DFT results

monoclinic ZrO2 (P2_1/c, No. 14), interstitial F neighboring interstitial H (F(i)–H(i)), charge -1, spin 1/2, about C1 symmetry, nucleus: Zr with 7 O at 2.06 to 2.23 Å, 3.42 Å from the atom with the most spin
functional: r2SCAN on HSE06 geometries
remark: hardly checked against measurements for such a metal; this charge is never the stable one; much of the isotropic part may be the PAW potential's error; the isotropic part is numerically unsure by about 3 MHz; the orbital term is left out, and may be large; the isotropic part lacks core polarization; in a test radical the isotropic part was over 25% off the all-electron value
isotropic ⁹¹Zr hyperfine coupling a: -2.03 MHz